LDA run on InGaN2 (C2/m) (remark: doubtful: the gap is so narrow that the bands may be inverted) finished: electron band mass = 0.31 m0
SevenNet-0 (machine-learned potential) run on HfTiC (R3m) finished: c44 = 21.30 GPa, ν_H = 0.346, longitudinal wave velocity of the polycrystalline aggregate = 4.606 km/s, isotropic aggregate V_S = 2.236 km/s, Debye temperature derived from elastic moduli = 301.9 K
PBEsol run on orthorhombic Ni2AuSn (Cmcm), (001) face, d_slab = 4.3 Å finished: work function φ = 4.66 eV
r2SCAN run on trigonal In3P2As (P3m1), (11-20) face, d_slab = 8.5 Å finished: average nearest-neighbour interatomic distance = 2.547 Å, separation of the film's two opposite outermost atomic planes = 7.075 Å, smallest interatomic separation = 2.518 Å
LDA run on HfZrTi2N4 (P-1), Mo substituting for Ti, 1 in 8 finished: density of states within about 0.4 eV of the Fermi energy = 0.382 states/eV per atom
PBEsol run on orthorhombic Zn4SeS2Te (Amm2) finished: ΔE_f = -0.63 eV atom⁻¹
r2SCAN run on monoclinic AuCu3Sn4 (P2/m), aluminum on the tin site (next to 2 Au and 4 Cu), site fraction 1/16 finished: density of states within about 0.4 eV of the Fermi energy = 0.334 states/eV per atom
revPBE run on trigonal CdZn3S2Se2 (P3m1) finished: electron band mass = 0.12 m0
PBEsol run on tetragonal Mn3Fe3GaAs (P-4m2) finished: net spin moment = 1.50 μB/atom
PBE+D3(BJ) run on Sn4Se3S5 (Cm), sheet, 1 layer finished: average nearest-neighbour interatomic distance = 2.618 Å, vertical distance between the top and bottom atoms = 3.275 Å, unit-cell edge length a = 7.443 Å, unit-cell edge length b = 12.88 Å
PBE+D2 run on zinc blende Si0.5Sn0.5, (110) face, H-terminated 10.7 Å slab finished: ionization energy = 4.56 eV
MACE-MPA-0 (machine-learned potential) run on hexagonal MoNbTe4 (P-6m2), iron on the molybdenum site, site fraction 1/4 (remark: doubtful: it includes the strain energy of another functional's geometry) finished: substitutional energy = 1.49 eV
PBEsol run on tetragonal ordered Rb0.5Na0.5F (P4/mmm) finished: density = 3.300 g/cc, average nearest-neighbour interatomic distance = 2.635 Å, mean interatomic distance between sodium and its 6 nearest neighbouring atoms = 2.641 Å, mean interatomic distance between rubidium and its 6 nearest neighbouring atoms = 2.641 Å
HSE06@PBE run on orthorhombic ordered Sn0.5Si0.5O2 (Pnc2) finished: calculated E_g = 4.49 eV
rVV10 run on hexagonal ordered W0.75Mo0.25Se2 (P-6m2), iodine on the selenium site (site 2 of 4), site fraction 1/32 finished: unit-cell edge length a = 3.356 Å, lattice parameter c = 26.51 Å, avg. dopant–NN distance (3 neighbors) = 2.839 Å, relative change in volume per atom = 0.843 %
PBE run on wurtzite InN (P63mc), (10-10) surface, 6.2 Å film finished: average nearest-neighbour interatomic distance = 2.091 Å, separation of the film's two opposite outermost atomic planes = 4.173 Å, smallest interatomic separation = 2.066 Å